ωB97M-V/SMD//B3LYP-D4 predicts that the aqueous oxidation of the Si-B bond of SiF3-BH3⁻ (a cluster model of boron-doped silicon) by peracetic acid (3 further explicit waters, etchant at 1 mol/L, multistep oxidation) (remark: this method missed its lab check) has an electronic energy of the reactant complex relative to the separated reactants of -30.1 kJ/mol, an electronic energy of the first transition state relative to the separated reactants (Si-O forms and 2 H transfers) of 39.1 kJ/mol, an electronic energy of the intermediate relative to the separated reactants (adduct) of 31.0 kJ/mol, an electronic energy of the second transition state relative to the separated reactants (B-O forms, Si-B breaks, O-O breaks and H transfer) of 58.0 kJ/mol and an electronic energy of the product complex relative to the separated reactants of -506.2 kJ/mol.

ωB97M-V/SMD//B3LYP-D4 gives the oxidation of the silicon model compound SiH(SiH3)2–H at the Si–H bond with HO2⁻ in water (4 further explicit waters, etchant at 1 mol/L, multistep oxidation) (remark: this method missed its lab check) an electronic energy of the reactant complex relative to the separated reactants of -23.1 kJ/mol, an electronic energy of the first transition state relative to the separated reactants (Si-O forms) of -21.1 kJ/mol, an electronic energy of the intermediate relative to the separated reactants (adduct) of -32.6 kJ/mol, an electronic energy of the second transition state relative to the separated reactants (H-O forms, Si-H breaks and O-O breaks) of 35.0 kJ/mol and an electronic energy of the product complex relative to the separated reactants of -464.6 kJ/mol.